Simulation summary

[r²SCAN] YAg in contact with β-Ga2O3(-201): interfacial energy = -5.57 J/m2
[r²SCAN] ZrB2 in contact with 6H-SiC(0001): interfacial energy = 1.45 J/m2
[r²SCAN] Zr2Ga in contact with BeTe(001): interfacial energy = 0.14 J/m2
[r²SCAN] NbGa3 in contact with AlN(10-10): interfacial energy = 2.36 J/m2
[r²SCAN] Ta3B4 in contact with GaN(10-10): interfacial energy = 2.00 J/m2
[r²SCAN] Os on In2AsP(001): interfacial energy = 1.51 J/m2
[r²SCAN] NbGe2 on c-BN(110): interfacial energy = 3.68 J/m2
[r²SCAN] TaIr3 on AlGaN2(10-10): interfacial energy = 2.55 J/m2
[r²SCAN] PdSb in contact with 4H-SiC(000-1): interfacial energy = 1.35 J/m2
[r²SCAN] Zr5Si3 in contact with AlGaSb2(001): interfacial energy = 0.50 J/m2
[r²SCAN] TiAl in contact with Ga2AsSb(110): interfacial energy = 0.45 J/m2
[r²SCAN] Ca on Si(001): interfacial energy = -0.51 J/m2
[r²SCAN] Hf3Si2 in contact with GaP(001): interfacial energy = 0.41 J/m2
[r²SCAN] Rh in contact with GaSb(001): interfacial energy = -0.39 J/m2
[r²SCAN] TiOs in contact with 6H-SiC(000-1): interfacial energy = 3.04 J/m2
[r²SCAN] V on diamond(111): interfacial energy = 1.69 J/m2
[r²SCAN] Hf2Ni in contact with GaN(0001): interfacial energy = -2.58 J/m2
[r²SCAN] Ti3Cu4 in contact with c-BN(110): interfacial energy = 2.40 J/m2
[r²SCAN] Gd in contact with AlN(10-10): interfacial energy = 0.81 J/m2
[r²SCAN] CuS in contact with β-Ga2O3(100): interfacial energy = 1.27 J/m2
[r²SCAN] NbAu2 in contact with AlGaSb2(110): interfacial energy = 0.75 J/m2
[r²SCAN] Y3Si5 in contact with GaSb(001): interfacial energy = 0.36 J/m2
[r²SCAN] ScRu in contact with CdTe(001): interfacial energy = -0.45 J/m2
[r²SCAN] Ta2Co in contact with Cd2SeTe(001): interfacial energy = 0.71 J/m2
[r²SCAN] NiAs on InP(001): interfacial energy = 0.86 J/m2
[r²SCAN] Ag3Sb in contact with 4H-SiC(0001): interfacial energy = 1.84 J/m2
[r²SCAN] ZrB2 on BeTe(001): interfacial energy = 1.59 J/m2
[r²SCAN] NbIr in contact with β-Ga2O3(001): interfacial energy = 0.02 J/m2
[r²SCAN] AuCu in contact with β-Ga2O3(-201): interfacial energy = 1.46 J/m2
[r²SCAN] Sn on GaSb(110): interfacial energy = 0.35 J/m2
[r²SCAN] Y3Si5 in contact with Si(001), with Sb segregated at the interface: interfacial energy = 0.99 J/m2
[r²SCAN] NiAs in contact with 6H-SiC(0001): interfacial energy = 1.31 J/m2